Simulation summary

At the HSE06 level, Cd1 Pb1 Se4 Sn2 (Pmmm, #47) shows a volume of 26.7 Å³ per atom. According to r2SCAN+rVV10, Al2 Cu1 Pt1 Ru2 (C2, #5) has a volume of 13.6 Å³ per atom.